Within DFT (PBEsol), monoclinic InGa$_{2}$Al$_{3}$N$_{6}$ (#8) is found to have an electron effective mass of 0.23 electron masses.

Ga2AlP3 (C222) (+1.5% biaxial strain in the (010) plane) was studied in DFT (PBE) (remark: doubtful), where its electron effective mass equals 0.35 electron masses.